- intermediate in the aqueous oxidation of the Ge-Ge bond of Ge(GeH3)2(OH)-GeH3 (a cluster model of germanium) by peracetic acid with HF, 3 further explicit waters, etchant at 1 mol/L, its parts already together, multistep oxidation; at this point: adduct: B3LYP-D4/C-PCM Ge–Ge distance to the leaving group 2.446 angstrom
- a-In-Zn-O (cation ratio In:Zn = 5:1), O atom (bonded to 4 In; 3.52 Å from the defect) at interstitial H (charge -1; as H on metal; nearest metals Zn at 1.7 Å, In at 2.2 Å, In at 2.4 Å, Zn at 3.1 Å and In at 3.1 Å): r²SCAN (remark: such values missed their lab check; a learned potential made the glass; usually not the lowest form at this charge; includes a lasting rearrangement of the glass) oxygen-17 quadrupolar coupling C_Q -2.34 MHz, η$_Q$ 0.75
- zinc-blende gallium(III) arsenide [F$\bar{4}$3m, #216], complex of a vacancy on the arsenic sublattice and a selenium substitutional on arsenic, in the lowest form on its migration path: r²SCAN (remark: the pair may not be bound; a rival form or path lies close; this method missed its lab check) trace of the relaxation volume tensor for q = +2, E$_F$ at the VBM -1.4 Å^3, charge-state +2 relaxation volume, Fermi level pinned to the conduction band edge 34.1 Å^3
- amorphous multicomponent oxide with In, Ga and Zn cations in a mole ratio of 1:3:6, Ga atom (with a share of the trapped electrons; neighbours O at 1.91, 1.92 and 1.96 Å; nearest metal Zn at 2.49 Å; 1.54 Å from the defect) at an O vacancy with one H 2.9 Å away (charge -1; as H on metal; the missing O was bonded to 1 Ga and 2 Zn; the metals nearest to the vacant site are Ga at 1.5 Å, Zn at 1.7 Å, Zn at 1.8 Å, Zn at 2.7 Å and Ga at 3.3 Å): r2SCAN ΔSCF (remark: not checked against measurements; a learned potential made the glass; metals trap two of the electrons, and in HSE06 such forms are almost never as stable as charge +1; without the cell's charged background, about 0.2 eV higher per unit of positive charge) gallium 2p core-level binding energy minus its mean value in the film without defects -0.48 eV